Computed values

Formula & Case & Functional & Widest Cl–Zr–P angle [degrees] \\
\hline
gaseous ZrCl4(PH3)⁺ & doublet, cation of: tetrachloro(phosphine)zirconium & ωB97X-D3(BJ) & 172 \\